Calculated properties

[rev-vdW-DF2] Ru(tmm)(CO) adsorbed on Ru(0001), tmm: trimethylenemethane: Bader charge on the adsorbate (net) = -0.74 e, ΔΦ upon adsorption (1 adsorbate per 1.02 nm²) = -0.63 eV, upper end of the adsorbate's harmonic vibrational spectrum = 2985 cm^-1
[rev-vdW-DF2] PF₃ adsorbed on Mo(110) already carrying 4.6 N adatoms per square nanometre, 1.75 nm² cell (remark: the search may have missed a lower arrangement of the layer): Bader charge on the adsorbate (net) = -0.29 e, ΔΦ_ads = 0.18 eV, upper end of the adsorbate's harmonic vibrational spectrum = 787 cm^-1
[r2SCAN+rVV10] SiMe3(NEt2) adsorbed on bare TiN(100), coverage 0.86 per nm², intact: Bader charge on the adsorbate (net, positive for electron loss) = -0.09 e, change in work function on adsorption (ΔΦ) = -0.53 eV
[rev-vdW-DF2] cyclo[CCH₂CHCHCHCH₂CH₂CH]* on Si-terminated IrSi(011) (lattice axes b < a < c): Bader charge on the adsorbate (net) = -1.18 e, ΔΦ upon adsorption (1 adsorbate per 1.57 nm²) = -0.46 eV, upper end of the adsorbate's harmonic vibrational spectrum = 3012 cm^-1
[rev-vdW-DF2] AlH adsorbed on Al/Sc-terminated Al3Sc(111): Bader charge on the adsorbate (net) = 0.35 e, ΔΦ upon adsorption (1 adsorbate per 1.16 nm²) = 0.12 eV, upper end of the adsorbate's harmonic vibrational spectrum = 1857 cm^-1
[r2SCAN+rVV10] GaMe3 adsorbed on amorphous HfO2 with 6.7 OH per nm², coverage 0.84 per nm², intact (remark: one small patch, and a learned potential made the glass): Bader charge on the adsorbate (net, positive for electron loss) = -0.07 e, ΔE_vac on adsorption = 0.59 eV
[r2SCAN+rVV10] aniline adsorbed on bare β-Ga2O3(010), coverage 0.73 per nm², intact (remark: the surface is metastable, as it has a lower form): Bader charge on the adsorbate (net, positive for electron loss) = 0.21 e, ΔE_vac on adsorption = -1.21 eV
[rev-vdW-DF2] Ni(cyclo[CCHCHCHCH]) adsorbed on Al/Ni-terminated NiAl(110): Bader charge on the adsorbate (net) = -1.29 e, ΔΦ upon adsorption (1 adsorbate per 0.94 nm²) = -0.46 eV, upper end of the adsorbate's harmonic vibrational spectrum = 3142 cm^-1
[r2SCAN+rVV10] H₂O₂(ads) on clean Rh(111), coverage 1.01 per nm², intact (remark: at best metastable, as a reacted form is lower in r2SCAN+rVV10): Bader charge on the adsorbate (net, positive for electron loss) = -0.01 e, change in work function on adsorption (ΔΦ) = -0.02 eV
[r2SCAN+rVV10] In(acac)3 adsorbed on fluorinated bixbyite In2O3(111), with 10.1 F per nm², coverage 0.56 per nm², intact (remark: partly dissociated, with a bond stretched by over 18%; one of several forms of this termination): Bader charge on the adsorbate (net, positive for electron loss) = 0.16 e, ΔE_vac on adsorption = -1.25 eV
[r2SCAN+rVV10] NEt3 adsorbed on α-cristobalite SiO2(101) with 4.9 single silanols per nm², coverage 0.61 per nm², intact: Bader charge on the adsorbate (net, positive for electron loss) = 0.13 e, ΔE_vac on adsorption = -0.61 eV
[r2SCAN+rVV10] SiMe2(NMe2)2 adsorbed on bare anatase TiO2(101), coverage 0.86 per nm², intact: Bader charge on the adsorbate (net, positive for electron loss) = 0.18 e, ΔE_vac on adsorption = -1.33 eV
[r2SCAN+rVV10] N₂H₄ on unpassivated C54-TiSi₂(001), coverage 0.64 per nm², intact (remark: the thin slab distorts; the surface is metastable, as it has a lower form): Bader charge on the adsorbate (net, positive for electron loss) = 0.02 e, change in work function on adsorption (ΔΦ) = -0.18 eV
[r2SCAN+rVV10] Ni(acac)2 adsorbed on bare Cu(111), coverage 0.67 per nm², intact: Bader charge on the adsorbate (net, positive for electron loss) = -0.02 e, change in work function on adsorption (ΔΦ) = -1.17 eV
[r2SCAN+rVV10] acetylacetone (enol) adsorbed on Si0.5Ge0.5(100)-(2×1), with one H on each dimer atom, coverage 0.82 per nm², intact (remark: one random arrangement of the alloy; at best metastable, as a reacted form is lower in r2SCAN+rVV10): Bader charge on the adsorbate (net, positive for electron loss) = -0.04 e, ΔE_vac on adsorption = -0.83 eV
[r2SCAN+rVV10] BF₃ on clean Ta-terminated θ-TaN(0001), coverage 1.12 per nm², intact (remark: the surface is metastable, as it has a lower form): Bader charge on the adsorbate (net, positive for electron loss) = -1.08 e, change in work function on adsorption (ΔΦ) = -0.14 eV
[r2SCAN+rVV10] hydroxylated α-Al₂O₃(0001) (15.3 bridging OH per nm²) with adsorbed CF₃CH₂OH, coverage 0.73 per nm², intact: Bader charge on the adsorbate (net, positive for electron loss) = -0.06 e, ΔE_vac on adsorption = 0.49 eV
[r2SCAN+rVV10] atomic N adsorbed on GaN(0001), with NH₂ on three in four of the top Ga atoms and NH₃ on the rest, coverage 0.95 per nm² (remark: the slab has an unscreened polarization field; at best metastable, as a reacted form is lower in r2SCAN+rVV10): Bader charge on the adsorbate (net, positive for electron loss) = -0.02 e, ΔE_vac on adsorption = 0.03 eV, magnitude of the net Hirshfeld spin moment on the adsorbate = 2.90 μB
[rev-vdW-DF2] Mo(NH₂)(CO)₃/β-Mo₂N(001) (mixed Mo/N termination): Bader charge on the adsorbate (net) = -2.07 e, ΔΦ upon adsorption (1 adsorbate per 1.08 nm²) = 0.63 eV, upper end of the adsorbate's harmonic vibrational spectrum = 3408 cm^-1
[rev-vdW-DF2] SiHCl on (010)-oriented ScSi with a mixed Sc/Si terminating layer (crystal axes chosen so that c < a < b) (remark: some starts fell apart, so it may be short-lived): Bader charge on the adsorbate (net) = -1.18 e, ΔΦ upon adsorption (1 adsorbate per 1.16 nm²) = 1.29 eV, upper end of the adsorbate's harmonic vibrational spectrum = 1350 cm^-1
[rev-vdW-DF2] atomic F adsorbed on Si-terminated tetragonal MoSi2(112) precovered with 14.5 F per nm², 1.24 nm² cell (remark: the surface itself rearranges; the layer has a lower arrangement that the search missed; may include a further rebuilding of the surface): Bader charge on the adsorbate (net) = -0.89 e, ΔΦ_ads = -0.17 eV, upper end of the adsorbate's harmonic vibrational spectrum = 432 cm^-1
[r2SCAN+rVV10] NF₃ adsorbed on H-terminated Si(100)-(2×1) with one H per dimer atom, coverage 0.85 per nm², intact (remark: at best metastable, as a reacted form is lower in r2SCAN+rVV10): Bader charge on the adsorbate (net, positive for electron loss) = -0.03 e, ΔE_vac on adsorption = -0.03 eV
[r2SCAN+rVV10] RuCpEt(CO)2 adsorbed on W(110), with half a layer of O in threefold hollows (2×1), coverage 0.88 per nm², intact: Bader charge on the adsorbate (net, positive for electron loss) = -1.23 e, change in work function on adsorption (ΔΦ) = -1.02 eV
[rev-vdW-DF2] Ir(C2H4) adsorbed on Ir(111) precovered with 3.9 I per nm², 1.03 nm² cell: Bader charge on the adsorbate (net) = 0.01 e, ΔΦ_ads = 0.02 eV, upper end of the adsorbate's harmonic vibrational spectrum = 3101 cm^-1